## FeBeSi in Fdd2
r2SCAN results
ΔH_f: -0.3 eV per atom

## magnesium manganese arsenide MgMn2As2 in Cm
r2SCAN results
volume per atom: 20 A^3/atom